First-principles data

Task: estimate the r2SCAN result for wurtzite-stannite Cu2S4SiZn.
Answer: phonon cut-off frequency ν_max 542 cm⁻¹, highest longitudinal-optic mode frequency at the Brillouin zone centre 540 cm⁻¹, average phonon frequency ⟨ω⟩ 239 cm⁻¹, first-moment Debye temperature 458 K, largest phonon band gap 94 cm⁻¹ and zero-point vibrational energy (ZPVE) 44.4 meV atom⁻¹

Q: What does r2SCAN give for Nb4Si5V2 [Ibam, no. 72]?
A: The phonon contribution to the Helmholtz free energy (T = 50 K) is 49 meV atom⁻¹, the phonon contribution to the Helmholtz free energy (T = 100 K) is 47 meV atom⁻¹, the phonon contribution to the Helmholtz free energy (T = 200 K) is 37 meV atom⁻¹, the phonon contribution to the Helmholtz free energy (T = 298 K) is 18 meV atom⁻¹, the phonon contribution to the Helmholtz free energy (T = 600 K) is -82 meV atom⁻¹ and the phonon contribution to the Helmholtz free energy (T = 1000 K) is -271 meV atom⁻¹.